formula & symmetry & system & functional & remark & energy of formation [eV/atom] \\
\hline
Ba2SiGeTe6 & P-1 & P-1 order with 100% unlike pairs & SevenNet-l3i5 (machine-learned potential) & - & -0.76 \\
AlCuF6 & P-3, No. 147 & - & SevenNet-l3i5 (machine-learned potential) & - & -2.47 \\
KNi2Se2 & I4/mmm, No. 139 & - & SevenNet-l3i5 (machine-learned potential) & - & -0.54 \\
AlCrN2Ti4 & P-6m2, No. 187 & - & AM05 & doubtful: it includes the strain energy of another functional's geometry & -1.00 \\